With r2SCAN meta-GGA, we obtain for Mg2NiGaO6 in R3 (-1% biaxial strain in the (0001) plane) a strain along the (0001) plane normal of 1.043 %. With HSE06+D3, we obtain for rhombohedral As2S2Se in R-3m ((0001) plane strained biaxially by +1.5%) a strain along the (0001) plane normal of -1.241 %.